First-principles data

At the PBEsol on r2SCAN+rVV10 geometries level, TiO2 (anatase, 8 f.u.) with Al on 1 of the Ti sites and 1 Li in interstitial positions (space group P222, fully optimized lattice, most stable atomic arrangement found, axes referred to ideal anatase with a ≤ b) (remark: not checked against measurements) shows a mean Born dynamical charge of oxygen in the a direction of -3.06 e, a ⟨Z*bb⟩ of O of -3.06 e, a site-averaged BEC of O along c of -2.69 e, a mean Born dynamical charge of lithium in the a direction of 0.97 e, a ⟨Z*bb⟩ of Li of 0.97 e and a site-averaged BEC of Li along c of 1.09 e.